First-principles data

| crystal | system | theory | remark | result |
|---|---|---|---|---|
| the reaction Si3H8* → SiH3SiHSiH3* + H* on Si-terminated NiSi2(111) precovered with 15.6 Ni per nm² | 1.15 nm² cell | rev-vdW-DF2 | this method missed its lab check on clean surfaces' barriers; the barrier may be far too high, as the path may not begin at the reactant's lowest pose | energy of the transition state relative to the gas-phase reactant -2.80 eV |
| the reaction Si2H6* → 2 SiH3* on Si-terminated tetragonal WSi2(112) precovered with 18.5 W per nm² | 1.24 nm² cell | optB88-vdW//rev-vdW-DF2 | the same calculation in rev-vdW-DF2 missed its lab check on clean surfaces' barriers; the layer is metastable; only an estimate, as no saddle converged; a reactant or product has no intact minimum | energy of the transition state relative to the gas-phase reactant -3.87 eV; energy of the transition state less that on the clean surface, both relative to the gas -4.06 eV |
| reaction Ru(CH2CHCHCH2)(PhEt)* → Ru(CH2CHCHCH2)* + PhEt* on Ru(0001) precovered with 10.1 H per nm² | 1.59 nm² cell, PhEt: ethylbenzene | r²SCAN+rVV10//rev-vdW-DF2 | the same calculation in rev-vdW-DF2 missed its lab check on clean surfaces' barriers; the search may have missed a lower arrangement of the layer | energy of the transition state relative to the gas-phase reactant -3.08 eV |
| the reaction HCHO* → HCO* + H* on Mo(110) precovered with 8.9 Cl per nm² | 1.12 nm² cell | optB88-vdW//rev-vdW-DF2 | the same calculation in rev-vdW-DF2 missed its lab check on clean surfaces' barriers; the layer rearranges into a higher form than its reference, and a lower one may exist; any barrier to entering the layer is left out | energy of the transition state relative to the gas-phase reactant 0.09 eV |
| reaction HCl* → Cl* + H* on Si-terminated MnP-type RhSi(011) (axes b < a < c) precovered with 8.8 Cl per nm² | slab cell with a surface area of 1.58 nm² | r²SCAN+rVV10//rev-vdW-DF2 | the same calculation in rev-vdW-DF2 missed its lab check on clean surfaces' barriers; the saddle has no imaginary mode on a rigid slab; any barrier to entering the layer is left out | energy of the transition state relative to the gas-phase reactant 0.19 eV |
| the reaction Ir(EtCp)(CO)2* → Ir(cyclo[C(CHCH3)CHCHCHCH])(CO)2* + H* on Ir(111) precovered with 5.6 CO per nm² | 1.61 nm² cell | RPBE//rev-vdW-DF2 | any barrier to entering the layer is left out | energy of the transition state relative to the gas-phase reactant 1.76 eV |
| the reaction Si3H8* → SiH3SiH2SiH2* + H* on Si-terminated C54-TiSi2(111) precovered with 10.3 CH3 per nm² | 1.36 nm² cell | optB88-vdW//rev-vdW-DF2 | the same calculation in rev-vdW-DF2 missed its lab check on clean surfaces' barriers; the layer has a lower arrangement that the search missed; the surface itself rearranges; the layer rearranges into a lower form than its reference; may include a further rebuilding of the surface; the barrier may be too low, as DFT didn't follow the whole path | energy of the transition state relative to the gas-phase reactant 1.26 eV |
| CH$_{3}$OH* → CH$_{2}$OH* + H* on Rh(111) with 2.5 Me-amd per nm² | 1.57 nm² cell, Me-amd: N,N'-dimethylacetamidinate | r²SCAN+rVV10//rev-vdW-DF2 | the same calculation in rev-vdW-DF2 missed its lab check on clean surfaces' barriers; any barrier to entering the layer is left out; the slab's lower magnetic state isn't used | energy of the transition state relative to the gas-phase reactant -0.06 eV |